Simulation summary

| Compound | Space group | Theory | Bulk modulus B0 [GPa] |
|---|---|---|---|
| NaRh6Zn4Sn | I4/mmm, no. 139 | r2SCAN | 169 |
| Sc2Ni2Ge | Immm, no. 71 | r2SCAN | 126 |
| Th2SbTe | P4/mmm, no. 123 | r2SCAN | 86 |
| CeFeCoP2 | I-4m2, no. 119 | r2SCAN | 118 |